Compound & Symmetry & Method & Remark & Formation energy [eV/atom] \\
\hline
MnFe$_{6}$Ni & P4/mmm & MACE-MPA-0 (machine-learned potential) & - & 0.1 \\
HfW$_{2}$N$_{3}$ & P2/m & AM05 & doubtful: it includes the strain energy of another functional's geometry & -0.5 \\